Crystal & System & Method & Remark & Minimum interatomic distance between C of the adsorbed molecule and Co of the substrate surface [Å] & Minimum interatomic distance between Ru of the adsorbed molecule and Co of the substrate surface [Å] & Δd$_{max}$(Ru–C)/d$_{0}$ upon adsorption [%] & net Bader charge of the adsorbed molecule [e] \\
\hline
clean Co(0001) surface & tricarbonyl(trimethylenemethane)ruthenium adsorbed, 0.84 nm² of surface per supercell & r2SCAN+rVV10 & the adsorbed molecule has a nearly broken bond & 1.92 & 2.51 & 59 & -1.24 \\